First-principles data

## BrO<sub>4</sub>WY [P-1, No. 2]
r²SCAN shifted to the HSE06 gap results
RI at 589 nm (vibration direction 13° from b): 1.93
RI at 589 nm (vibration direction 17° from a): 2.00
RI (λ = 589 nm, ⊥ ab plane): 2.04